DFT results

Sn2GeSi (No. 12)
functional: PET-OMat-S (machine-learned potential)
atomic volume: 29 Å³ per atom

Sc6Ga2O (Fm-3m)
functional: PBEsol
atomic volume: 18 Å³ per atom

SnSi3O8 (No. 156)
functional: r²SCAN
atomic volume: 19 Å³ per atom

Bi2Ag3Rb2Cs (No. 166)
functional: PBEsol+D3
atomic volume: 33 Å³ per atom

Co3RuNi4Si4 (Pm)
functional: PBEsol
atomic volume: 11 Å³ per atom

InCd2NaS4 (No. 121)
functional: PET-OMAD-S (machine-learned potential)
atomic volume: 26 Å³ per atom

Zr2Zn3 (Fdd2)
functional: r²SCAN
atomic volume: 18 Å³ per atom

Ni5Pt4 (No. 139)
functional: SevenNet-0 (machine-learned potential)
atomic volume: 13 Å³ per atom